DFT results

Cs2LiLaI6 (Fm-3m) by r2SCAN (remark: without LO-TO splitting) => maximum zone-center phonon frequency (no LO-TO splitting) 181 1/cm
HfVO$_4$ (P2$_1$/c) by PET-OMat-S (machine-learned potential) (remark: without LO-TO splitting) => maximum zone-center phonon frequency (no LO-TO splitting) 766 1/cm